Calculated properties

crystal; space group; system; method; remark; result
hexagonal gallium nitride; -; osmium substitutional on gallium (Os_Ga), charge +2, spin 1/2, about Cs symmetry, nucleus: N with 1 Os at 1.88 Å and 3 Ga at 2.02 to 2.06 Å, 1.88 Å from the atom with the most spin, mean of 2 alike; r2SCAN on HSE06 geometries; in a test radical the isotropic part was over 25% off the all-electron value; "isotropic ¹⁴N hyperfine coupling a 3.65 MHz; axial ¹⁴N hyperfine coupling b (A∥ = a + 2b) 3.93 MHz"
wurtzite aluminum nitride; P6_3mc; zinc–magnesium complex (Zn_Al–Mg_Al), charge +1, spin 3/2, about C1 symmetry, nucleus: N with 3 Al at 1.91 Å and 1 Mg at 2.25 Å, with the most spin; r2SCAN on HSE06 geometries; "the ground state is unsure; in a test radical the isotropic part was over 25% off the all-electron value"; "isotropic ¹⁴N hyperfine coupling a 9.96 MHz; axial ¹⁴N hyperfine coupling b (A∥ = a + 2b) 8.56 MHz"
BN; F-43m; Mg on B's site next to interstitial H, charge +1, spin 1/2, about Cs symmetry, nucleus: N with 3 B at 1.50 to 1.52 Å and 1 Mg at 1.83 Å, 2.99 Å from the atom with the most spin, mean of 2 alike; DD-PBE0 on HSE06 geometries; probably depends on the cell's size; "isotropic ¹⁴N hyperfine coupling a 1.59 MHz; axial ¹⁴N hyperfine coupling b (A∥ = a + 2b) 3.10 MHz; quadrupole coupling eQVzz/h of ¹⁴N -2.86 MHz; net spin on the atom (in its Voronoi cell) 0.050 electrons"